Simulation summary

Task: estimate the HSE06 ΔSCF on r2SCAN+rVV10 geometries result for an O atom (in C4H10AlO4; bonded to O and C; accepting an H bond from O) of the adsorbed product of the step O-AlMe(OiPr)* + O3 → O-Al(OiPr)(CH2-OOOH)* (earlier: AlMe2(OiPr) monomer binds at O-H and loses Me as CH4) on SiO2(101) (α-cristobalite, single SiOH: 4.9 nm⁻²) (areal coverage of 0.61 per square nanometer) (remark: its lab check passed, but had no case like this; the product may have lower forms).
Answer: O 1s core-electron binding energy (CEBE) from the adsorbate-free substrate's vacuum level on a scale anchored to one measured line 540.05 eV and O 1s core-level shift with respect to the substrate line 2.10 eV